Formula & Space group & Case & Theory & Remark & Voronoi spin population of the atom [electrons] \\
\hline
quartz (SiO$_2$) & P3$_2$21, No. 154 & complex formed by As substituting for Si and Sn substituting for Si, charge 0, spin 1/2, about C1 symmetry, nucleus: Si with 4 O at 1.61 to 1.62 Å, 3.15 Å from the atom with the most spin & PBEsol on HSE06 geometries & this charge is never the stable one & 0.011 \\